DFT results

Formula, Symmetry, System, Theory, Lowest optical phonon at the zone centre (negative if imaginary) [cm⁻¹]
Sn2Hg2STe2Se, Pm, -, rVV10, 16.88
Cu2GaAlS3Se, P1, -, DFT (PBEsol), 73.52
PtCaN, P4₂/mmc, "+4.5% biaxial strain in the (110) plane, other dimensions held", hybrid DFT (HSE06), 46.66
Ag₂KRbSe₂, P3̄m1, -, PET-OMat-S+D3(BJ) (machine-learned potential), 45.10